Calculated properties

At the MACE-MPA-0 (machine-learned potential) level, Ca2NiPdIn4 in Amm2 (remark: without LO-TO splitting) shows a maximum zone-center phonon frequency (no LO-TO splitting) of 165 1/cm. According to LDA, ordered Si0.1Ge0.9 in I-4m2 (ε_[110] = -0.8%, uniaxial) (remark: without LO-TO splitting) has a maximum zone-center phonon frequency (no LO-TO splitting) of 402 1/cm. At the PET-OMat-S (machine-learned potential) level, SrMgPdGe2 in I-4m2 (remark: without LO-TO splitting) shows a maximum zone-center phonon frequency (no LO-TO splitting) of 267 1/cm. At the PET-OMAD-S (machine-learned potential) level, ordered PbZnSe1.5Te0.5 in R3m (in the unit cell of Cd2Zn2Se3Te) (remark: without LO-TO splitting) shows a maximum zone-center phonon frequency (no LO-TO splitting) of 260 1/cm. At the r2SCAN level, In4AuCu in I422 (remark: without LO-TO splitting) shows a maximum zone-center phonon frequency (no LO-TO splitting) of 170 1/cm. According to PET-OMat-S (machine-learned potential), MgAl2Te4 in I-4 (remark: without LO-TO splitting) has a maximum zone-center phonon frequency (no LO-TO splitting) of 319 1/cm. According to SevenNet-l3i5 (machine-learned potential), CrCdGaF6 in P312 (remark: without LO-TO splitting) has a maximum zone-center phonon frequency (no LO-TO splitting) of 467 1/cm. According to PBEsol, ilmenite cadmium metastannate in R-3 (ε_[11-20] = +1.5%, uniaxial) (remark: without LO-TO splitting) has a maximum zone-center phonon frequency (no LO-TO splitting) of 592 1/cm.